{"formula": "epsilon-iron monosilicide", "case": "Li atom occupying a Si lattice site, 1 in 16", "xc": "HLE17", "remark": "doubtful: the moment doesn't fit the electron count, so bands are partly filled on this k-mesh", "net spin magnetic moment per cell [Bohr magnetons]": 20.56, "largest atomic spin magnetic moment [Bohr magnetons]": 1.809}
{"formula": "MnB2GeO6", "sg": "No. 148", "case": "neutral Mn vacancy, 40-atom cell", "xc": "LDA", "net spin magnetic moment per cell [Bohr magnetons]": 13, "largest atomic spin magnetic moment [Bohr magnetons]": 4.021}
{"formula": "Ni (nickel)", "case": "substitutional Sb, 1 in 27", "xc": "PBEsol+SOC", "remark": "doubtful", "net spin magnetic moment per cell [Bohr magnetons]": 13.49}
{"formula": "MoVSe4", "sg": "No. 51", "case": "Bi atom occupying a Se lattice site (next to 1 Mo and 2 V), 1 in 16", "xc": "HSE06", "net spin magnetic moment per cell [Bohr magnetons]": 4.979, "largest atomic spin magnetic moment [Bohr magnetons]": 1.642, "DOS within ~0.4 eV of E_F [states/eV per atom]": 0.161, "spin polarization near the Fermi level [%]": -53.56}
{"formula": "wolframite-type ScTaO4", "sg": "P2/c", "case": "Ag substituting for Sc, 25% Ag", "xc": "PBEsol", "net spin magnetic moment per cell [Bohr magnetons]": 1.996, "largest atomic spin magnetic moment [Bohr magnetons]": 0.750}
{"formula": "CaV2O5", "sg": "Pmmn", "case": "Ta substituting for V, 1 in 8", "xc": "BEEF-vdW", "remark": "doubtful: the moment doesn't fit the electron count, so bands are partly filled on this k-mesh", "net spin magnetic moment per cell [Bohr magnetons]": 1.148, "largest atomic spin magnetic moment [Bohr magnetons]": 1.207}
{"formula": "Hf2ZrS2Se4", "sg": "No. 164", "case": "Nb atom occupying a Zr lattice site, 1 in 4", "xc": "r²SCAN+D3(BJ)", "remark": "doubtful", "net spin magnetic moment per cell [Bohr magnetons]": 1, "largest atomic spin magnetic moment [Bohr magnetons]": 0.583}
{"formula": "LaNbO4 (lanthanum niobate)", "sg": "No. 88", "case": "Al atom occupying a Nb lattice site, 1 in 8", "xc": "HSE06", "net spin magnetic moment per cell [Bohr magnetons]": 2, "largest atomic spin magnetic moment [Bohr magnetons]": 0.413}
{"formula": "pyrite-type lead dioxide", "case": "Ag atom occupying a Pb lattice site, 1 in 8", "xc": "PBEsol", "remark": "doubtful", "net spin magnetic moment per cell [Bohr magnetons]": 0.257, "largest atomic spin magnetic moment [Bohr magnetons]": 0.070}
{"formula": "tetragonal germanium dioxide", "case": "vanadium atom occupying a Ge lattice site, 1 in 8", "xc": "LDA+U", "net spin magnetic moment per cell [Bohr magnetons]": 1, "largest atomic spin magnetic moment [Bohr magnetons]": 0.979}
{"formula": "Mg3CdZn2Se6", "sg": "No. 8", "case": "neutral Mg vacancy (site 1 of 3), 36-atom cell", "xc": "r²SCAN", "remark": "doubtful: the moment doesn't fit the electron count, so bands are partly filled on this k-mesh", "net spin magnetic moment per cell [Bohr magnetons]": 1.873, "largest atomic spin magnetic moment [Bohr magnetons]": 0.264}
{"formula": "LiVN2", "sg": "No. 122", "case": "Hg atom occupying a Li lattice site, 1 in 8", "xc": "r²SCAN", "remark": "doubtful: the moment doesn't fit the electron count, so bands are partly filled on this k-mesh", "net spin magnetic moment per cell [Bohr magnetons]": 0.778, "largest atomic spin magnetic moment [Bohr magnetons]": 0.148}
{"formula": "Cu7IrAl8O16", "sg": "No. 12", "case": "middle pair", "xc": "r²SCAN+D3(BJ)-ATM", "net spin magnetic moment per cell [Bohr magnetons]": 4, "largest atomic spin magnetic moment [Bohr magnetons]": 0.856}
{"formula": "FrInO2", "sg": "No. 122", "case": "neutral Fr vacancy, 32-atom cell", "xc": "r²SCAN+D3(BJ)", "net spin magnetic moment per cell [Bohr magnetons]": 1, "largest atomic spin magnetic moment [Bohr magnetons]": 0.070}
{"formula": "Fe3Co4Al", "sg": "No. 123", "case": "Ru atom occupying a Co lattice site, 1 in 16", "xc": "r²SCAN", "remark": "doubtful", "net spin magnetic moment per cell [Bohr magnetons]": 58.58}
{"formula": "Sr3Ga2As4", "sg": "No. 15", "case": "neutral As vacancy (site 2 of 2), 36-atom cell", "xc": "r²SCAN+D3(BJ)", "net spin magnetic moment per cell [Bohr magnetons]": 1, "largest atomic spin magnetic moment [Bohr magnetons]": 0.124}
{"formula": "W3MoS4Te4", "case": "I atom occupying a S lattice site (site 2 of 2) in a sheet, 1 in 12", "xc": "PBEsol", "remark": "doubtful", "net spin magnetic moment per cell [Bohr magnetons]": 0.477, "largest atomic spin magnetic moment [Bohr magnetons]": 0.056}
{"formula": "ScIn4N5", "sg": "No. 8", "case": "neutral N vacancy (site 2 of 5), 30-atom cell", "xc": "PBEsol", "remark": "doubtful: the moment doesn't fit the electron count, so bands are partly filled on this k-mesh", "net spin magnetic moment per cell [Bohr magnetons]": 0.557, "largest atomic spin magnetic moment [Bohr magnetons]": 0.036}
{"formula": "delafossite AgInO2", "sg": "R-3m", "case": "Nb substituting for Ag, 1 in 7", "xc": "rVV10", "remark": "doubtful: the moment doesn't fit the electron count, so bands are partly filled on this k-mesh", "net spin magnetic moment per cell [Bohr magnetons]": 2.577, "largest atomic spin magnetic moment [Bohr magnetons]": 1.639}
{"formula": "K2FeGeTe4", "sg": "No. 121", "case": "Cu atom occupying a Fe lattice site, 1 in 4", "xc": "GAM", "net spin magnetic moment per cell [Bohr magnetons]": 13, "largest atomic spin magnetic moment [Bohr magnetons]": 3.409}
{"formula": "Hf2ZrSiC4", "sg": "No. 156", "case": "Al atom occupying a Si lattice site, 1 in 4", "xc": "optB86b-vdW", "remark": "doubtful", "net spin magnetic moment per cell [Bohr magnetons]": 0.222, "largest atomic spin magnetic moment [Bohr magnetons]": 0.028}
{"formula": "geikielite (MgTiO3)", "sg": "R-3", "case": "Rh substituting for Ti, 1 in 8", "xc": "r²SCAN", "net spin magnetic moment per cell [Bohr magnetons]": 1, "largest atomic spin magnetic moment [Bohr magnetons]": 0.561}
{"formula": "GaN (gallium nitride)", "case": "Na atom occupying a Ga lattice site, 1 in 18", "xc": "TASK", "net spin magnetic moment per cell [Bohr magnetons]": 2, "largest atomic spin magnetic moment [Bohr magnetons]": 0.324}
{"formula": "chalcopyrite cadmium silicon phosphide", "case": "Fe atom occupying a Cd lattice site, 1 in 10", "xc": "SOGGA11", "net spin magnetic moment per cell [Bohr magnetons]": 3.994, "largest atomic spin magnetic moment [Bohr magnetons]": 3.050}